Computed values

| crystal | symmetry | case | method | result |
|---|---|---|---|---|
| RbBa2SbO | P4/mmm | - | DFT (r2SCAN) | volume 32.1 Å³/atom |
| HfZrSe2Te2 | P-3m1 | - | r²SCAN+rVV10 | formation energy -1.28 eV/atom |
| BeCu2GeTe4 | I-42m | - | vdW-DF2 | formation energy -0.16 eV/atom |
| Zn4Te3O | P-43m | - | OFR2 | formation energy -0.55 eV/atom |
| barium antimonate | P4/mmm | (001)-plane biaxial strain: -1% | DFT (r2SCAN) | lowest optical phonon at the zone centre (negative if imaginary) 123.9 cm⁻¹ |
| InAl3AsSb3 | R3m | - | hybrid DFT (HSE06) | volume 29.1 Å³/atom |
| kagome iron germanide | - | (10-10)-plane biaxial strain: -3% | MACE-MPA-0 (machine-learned potential) | lowest optical phonon at the zone centre (negative if imaginary) 127.8 cm⁻¹ |
| Ca3Zn2Ga | P4/mmm | (100)-plane biaxial strain: -0.5% | r²SCAN+SOC | volume 24.2 Å³/atom |